First-principles data

An O atom (bonded to 1 In and 2 Ga; 2.52 Å from the defect) at interstitial H (charge -1; as H on metal; nearest metals Zn at 1.8 Å, In at 2.0 Å, In at 2.4 Å, Ga at 2.7 Å and Ga at 2.7 Å) in InGaZnO4 (amorphous, quench rate = 3 K/ps) was studied in r²SCAN (remark: such values missed their lab check; a learned potential made the glass; usually not the lowest form at this charge), where its C_Q(¹⁷O) equals 3.71 MHz and its quadrupolar asymmetry parameter ηQ equals 0.39.